Computed values

| formula | space group | system | theory | remark | result |
|---|---|---|---|---|---|
| CaZn3O4 | R-3m | - | PBEsol | - | static dielectric constant 25.4 |
| ScHf4Ti | Amm2, orthorhombic | -1.2% biaxial strain parallel to (100) | PBEsol | without LO-TO splitting | highest optical phonon frequency at Γ 234 cm⁻¹ |